1. Rb2BrF (P4/mmm): DFT-PBEsol shear modulus (Hill average) 8.79 GPa, Young's modulus (Hill average) 22.45 GPa, highest zone-centre vibration of the computed cell 140.9 cm⁻¹, Poisson's ratio (Hill average) 0.277, longitudinal speed of sound in a polycrystal 2.909 km/s, transverse speed of sound in a polycrystal 1.616 km/s
2. monoclinic CuAl$_5$ intermetallic (P2/m, monoclinic): DFT-PBEsol volume 15 Å³ per atom